Calculated properties

We ran vdW-DF-cx on a neutral O interstitial in Ge2C (space group I41/amd) (30-atom cell) and found that its DOS within ~0.4 eV of EF is 0.107 states/eV per atom.
We ran PBEsol on a neutral La vacancy (next to 2 Po and 4 Te) in La4PoTe3 (space group Pm-3m) (32-atom cell) and found that its DOS within ~0.4 eV of EF is 0.637 states/eV per atom.
We ran r2SCAN on Ga19Al2Ir6Sc3 (space group P1, no. 1) (dopants far apart) and found that its DOS within ~0.4 eV of EF is 0.398 states/eV per atom.
We ran HSE06 on Zn3Pd2PtZr3 (space group P31m, no. 157) and found that its DOS within ~0.4 eV of EF is 0.535 states/eV per atom.
When the neutral point defect Cu_Sc (14-fold site) in CuRh3Sc4 (space group P4/mmm, no. 123) (32-atom supercell) is calculated with HSE06, the DOS within ~0.4 eV of EF is 0.359 states/eV per atom.
When Ni3CoMn4 (space group Fmm2, no. 42) is calculated with BLYP (remark: not the ground state; doubtful), the DOS within ~0.4 eV of EF is 1.442 states/eV per atom.
When the point defect Cu_Rh in Co3Rh (space group Pm-3m, no. 221) (sublattice concentration 1/8) is calculated with HSE06, the DOS within ~0.4 eV of EF is 0.372 states/eV per atom, the spin polarisation near the Fermi level is -58.00 %, the total magnetization of the cell is 55.84 Bohr magnetons and the max. atomic spin moment ms is 2.180 Bohr magnetons.
When the neutral point defect C_i in Al3CoRu2 (space group P4/nmm, no. 129) (24-atom supercell) is calculated with HSE06, the DOS within ~0.4 eV of EF is 0.218 states/eV per atom.